Simulation summary

Calculations on Sr₆YCr(BO₃)₆ in R3̄ with r2SCAN+U yield a principal component of the electric field gradient at the chromium site of 1.07 ×10²¹ V/m², a quadrupole asymmetry parameter for chromium of 0.00, a Cr quadrupolar coupling constant C_Q (absolute value) of 3.89 MHz, a highest Cr NQR frequency of 1.94 MHz, a principal component of the electric field gradient at the boron site of 2.67 ×10²¹ V/m² and a quadrupole asymmetry parameter for boron of 0.20. With HSE06 hybrid DFT, we obtain for Sr₄CoTiO₈ in Cmmm a computed minimum direct band gap of 2.69 eV.